First-principles data

With r²SCAN+rVV10, we obtain for a surface O atom (bonded to Si, and to Mg of the adsorbate; accepting an H bond from O; 0.2 Å below the adsorbate-free surface's top heavy atom) beside the adsorbed product of the step O-H* + O-Mg(C5H5)* → (O)2Mg* + CpH (earlier: MgCp2 binds at O-H and loses Cp as CpH) on OH-terminated amorphous SiO2 (4.1 OH nm⁻²) (surface coverage 0.69 nm⁻²) (remark: one small patch, and a learned potential made the glass; the surface is metastable, as it has a lower form; the product may have lower forms) an O-Si bond distance of 1.58 Å, an interatomic distance of the O-Mg bond (substrate to adsorbate) of 1.96 Å and a d(H···A) of the H-bond accepted from O of 1.91 Å.